Calculated properties

1. amorphous SiO<sub>2</sub> surface at a coverage of 4.1 F atoms per nm², C atom (in C3H6O; bonded to 3 H and C; C-C 1.52 Å) of reacted acetone (inserted into a surface Si-O bond), 0.69 nm⁻² coverage: r2SCAN on r2SCAN+rVV10 geometries (remark: one small patch, and a learned potential made the glass; the surface is metastable, as it has a lower form; other products may be lower) Bader charge of C (ground state) 0.04 e, Bader charge of C (with the core hole, counting its charge) -1.13 e, adsorbate's gain of Bader electrons with the core hole (which overstates the charge transfer) 0.15
2. adsorbate-free Ru(0001), C atom (bonded to 2 O and C, and to Ru of the surface) of intact adsorbed CF3COOH, 0.99 nm⁻² coverage: r2SCAN on r2SCAN+rVV10 geometries Bader charge of C (ground state) 0.94 e, Bader charge of C (with the core hole, counting its charge) 0.04 e, adsorbate's gain of Bader electrons with the core hole (which overstates the charge transfer) 0.76